Computed values

compound & case & functional & remark & Mo 3d5/2 core-level binding energy relative to E$_{F}$ (calibrated against one experimental peak) [eV] & XPS chemical shift of Mo 3d5/2 from the substrate component [eV] \\
\hline
bare Mo(110) surface & surface Mo atom (bonded to 10 Mo, and to Cl of the adsorbate; 0.1 Å above the adsorbate-free surface's top heavy atom; one of 4 alike) beside intact adsorbed Si2Cl6, adsorption density 0.89 nm⁻² & RPBE ΔSCF on r2SCAN+rVV10 geometries & its lab check passed, but had no case like this; at best metastable, as a reacted form is lower & 227.73 & -0.17 \\